At the DFT-HSE06 level, the C-for-Si substitution in the near-interface region of the SiO₂/4H-SiC(11̄00) stack (0.3 Å from interface 2 inside the 4H-SiC, coordinated by 3 C and 1 O) (remark: one site in one model; this method missed its lab check) shows an isotropic part of the C1̄3 hyperfine tensor on the atom with the most spin, charge state -1 of 143.4 MHz.